Calculated properties

HSE06 run on VCu4Ru4 (#139) (remark: doubtful: it includes the strain energy of another functional's geometry) finished: energy of mixing from VRu8 and VCu8 in the I4/mmm structure = 143.0 meV/atom